Crystal  Space group  Functional  Remark  Energy relative to the P4mm order with 29% unlike pairs [meV/atom]
Pb2CdSnTe4  Imm2  MS-B86bl  doubtful: it includes the strain energy of another functional's geometry  -1.557